Compound, Symmetry, System, Functional, Remark, Maximum host-atom displacement [Å]
BaZrP₂, R3̄m, "neutral interstitial Li atom, 28-atom cell", r2SCAN meta-GGA, -, 0.194
Ti6N5, C2/m, "neutral N interstitial, 33-atom cell", r2SCAN meta-GGA, -, 0.076
Hf₃S₅Te, P31m, "neutral interstitial F atom, 27-atom cell", r²SCAN+D3(BJ), -, 0.601
Sc3Ag3InSe8, R-3m, "neutral Sc interstitial, 30-atom cell", r2SCAN meta-GGA, -, 0.130
Ni₃Sb, Pm3̄n, "neutral interstitial O atom, 32-atom cell", r2SCAN meta-GGA, -, 0.526
Ba2Pd3AgSb4, P-4m2, "neutral Ba interstitial, 30-atom cell", r2SCAN meta-GGA, -, 1.455
YB, Cmcm, "neutral interstitial H atom, 36-atom cell", r2SCAN meta-GGA, -, 0.087
Sc3PtC, Imma, "neutral Sc vacancy (15-fold site), 30-atom cell", r2SCAN meta-GGA, -, 0.188
FrAuSe, Cmcm, "neutral Au self-interstitial, 24-atom cell", r2SCAN meta-GGA, -, 0.548
LaPt₃Sn, P4mm, "neutral La self-interstitial, 30-atom cell", r2SCAN meta-GGA, -, 1.809
Ba₃Ti₂InO₉, P3̄m1, "neutral Ba self-interstitial, 30-atom cell", r2SCAN meta-GGA, -, 0.806
SrCoO6At, P312, "neutral O interstitial, 27-atom cell", r2SCAN meta-GGA, -, 0.140
CaPtZnAl₂, I4mm, "neutral interstitial O atom, 25-atom cell", r2SCAN meta-GGA, -, 0.146
fcc Ni, -, "neutral Ni self-interstitial, 27-atom cell", r2SCAN meta-GGA, -, 0.326
Cs₂MgCdP₂, P4̄m2, "neutral interstitial F atom, 24-atom cell", r2SCAN meta-GGA, -, 0.069
VW₂TaS₈, P3m1, "neutral vanadium self-interstitial, 36-atom cell", rVV10, -, 0.187
Cs₂NaTlF₆, Fm3̄m, "neutral Na self-interstitial, 40-atom cell", r2SCAN meta-GGA, -, 0.468
HfVSi₂O₇, C2, "neutral interstitial He atom, 33-atom cell", HSE06 hybrid DFT, -, 0.886
Y₅RuIn₄, P4/mmm, "neutral In vacancy (12-fold site), 40-atom cell", r2SCAN meta-GGA, -, 0.152
In₃GaAl₃N₇, R3m, "neutral In self-interstitial, 42-atom cell", r2SCAN meta-GGA, -, 1.519
ZrTi₄NbN₆, P3m1, "neutral Ti vacancy (site 3 of 4), 48-atom cell", r2SCAN meta-GGA, "doubtful: the cells may differ in a second way, such as a distortion that only some of them made, so their differences needn't come from the stated change", 0.125
HfTi₂Si₂, P4/mbm, "neutral interstitial C atom, 30-atom cell", r2SCAN meta-GGA, -, 0.196
GaAl3N2As2, Pm, "neutral Ga vacancy, 32-atom cell", r2SCAN meta-GGA, -, 0.461
TeSe₂, C2, "neutral Te self-interstitial, 24-atom cell", r²SCAN+D3(BJ), -, 1.336
MgZnO2, P63mc, "neutral Cu interstitial, 32-atom cell", r2SCAN meta-GGA, -, 0.787
Ca2Zn4AlGe3, P-4m2, "neutral Al interstitial, 40-atom cell", r2SCAN meta-GGA, doubtful: a label or description may not fit the structure that was computed, 2.636
Ti6NiAl2, P-62m, "neutral Ti vacancy (14-fold site), 27-atom cell", r2SCAN meta-GGA, -, 0.123
Ca₅Ir₂Bi, Fmmm, "neutral Ir vacancy, 32-atom cell", r2SCAN meta-GGA, -, 0.236
CoPd8, I4/mmm, "neutral B interstitial, 27-atom cell", r2SCAN meta-GGA, -, 0.086
Hf4InGa, P4/mcc, "neutral In interstitial, 24-atom cell", r2SCAN meta-GGA, -, 0.730
MgCd2HgTe4, Pm, "neutral Mg interstitial, 32-atom cell", HSE06 hybrid DFT, -, 2.735
Nb₁₄PtSn, Cmmm, "neutral Pt on the Nb site (site 2 of 6), 32-atom cell", r2SCAN meta-GGA, -, 0.046